amorphous InGaZnO4 of low density (5.53 g/cm³), O atom (of a hydroxyl; neighbours In at 2.18 Å (which has 6 O), In at 2.25 Å (6 O); H at 0.967 Å; 0.97 Å from the defect) at interstitial H (charge +1; as a hydroxyl; nearest metals In at 2.7 Å, In at 2.8 Å, In at 3.0 Å, Ga at 3.2 Å and Ga at 3.3 Å) | r2SCAN with half a core hole (remark: such values missed their lab check; a learned potential made the glass; includes a lasting rearrangement of the glass) | shift of the onset of the O K-edge absorption (relative to the same atom without the defect): 1.75 eV | shift of the centroid of the O K-edge absorption (relative to the same atom without the defect): 1.13 eV
perovskite cell of 8 SrZrO$_{3}$ units with 1 of its strontium atoms replaced by magnesium, stress-free, space group Pm, pseudocubic axes a ≤ b ≤ c, single domain at 0 K and fixed strain | r2SCAN+rVV10 with PBEsol's Born charges and ε∞ (remark: not checked against measurements; the cell is polar, so this may be a frozen ferroelectric's response) | permittivity between fields of ±1 MV/cm (along b): 31.0 | polarization induced by 1 MV/cm (along b): 2.65 μC/cm² | energy density stored at 1 MV/cm (along b): 1.30 J/cm³
zinc blende ZnTe, point defect $\mathrm{Co_{Zn}}$, net spin 3 μB at charge 0 and 2 μB at charge -1 | HSE06 (remark: from an extrapolated curve; such barriers missed their lab check, and real ones can be far lower) | classical capture barrier from the configuration-coordinate curves (electron capture at charge 0): 0.40 eV
threefold-coordinated In atom (two As neighbors, one O neighbor, one dangling bond) near the Al$_{2}$O$_{3}$/In-terminated InAs(001) interface, 0.7 Å into the InAs from interface 2, the lower cation-terminated (001) face of InAs against Al2O3, total charge 0, reaction: In• + NH3 → In-NH2 + H | r2SCAN (remark: one path at one site in one model; the released atom ends up bonded, not free; more than one step, with one saddle converged; a carrier stays in the bands, so the reacting atoms have another charge; not checked against measurements) | forward barrier: 2.17 eV | reverse barrier: 1.01 eV